First-principles data

* Au₃Ag₂In [P-6m2, no. 187]: SevenNet-l3i5 (machine-learned potential) V/N 19.0 Å^3/atom
* Fe₂NiPt₄In [Fmmm, no. 69]: r²SCAN V/N 14.6 Å^3/atom
* BaMnCoP2 [I-4m2]: GGA-PBEsol V/N 17.3 Å^3/atom
* Pb4S7O [R3]: r²SCAN V/N 25.8 Å^3/atom
* CdBe2HgTe4 [I-4]: WC V/N 27.6 Å^3/atom
* HfTi₂Ge₂ [P4/mbm, no. 127]: PET-OMAD-S (machine-learned potential) V/N 16.5 Å^3/atom
* CaMgAgInSe₄ [I-4, no. 82]: optB88-vdW V/N 29.7 Å^3/atom
* PtNi₂Cu₃ [R-3m, no. 166]: GGA-PBEsol V/N 11.7 Å^3/atom